Calculated properties

formula & space group & case & functional & remark & weakest principal silicon-29 hyperfine coupling [MHz] & ²⁹Si hyperfine parameter A_2 (principal values ordered by magnitude) [MHz] & ²⁹Si principal hyperfine coupling constant of largest magnitude [MHz] \\
\hline
diamond cubic elemental silicon & Fd-3m, #227 & In-Pt pair (InSi–PtSi), charge 0, spin 1/2, about Cs symmetry, nucleus: Si with 3 Si at 2.32 to 2.34 Å and 1 In at 2.54 Å, 6.22 Å from the atom with the most spin & hybrid DFT (HSE06) & the isotropic part lacks core polarization & -14.4 & -14.4 & -35.0 \\
4H-carborundum & - & Sc incorporated on the Si sublattice (ScSi), 4H polytype, charge 0, spin 1/2, on the quasi-cubic site of Si, about Cs symmetry, nucleus: Si with 4 C at 1.86 to 1.89 Å, 4.5 Å from the atom with the most spin, mean of 2 alike & hybrid DFT (HSE06) & rough, as it's sensitive to the k-mesh; the isotropic part lacks core polarization & 3.25 & 3.47 & -4.13 \\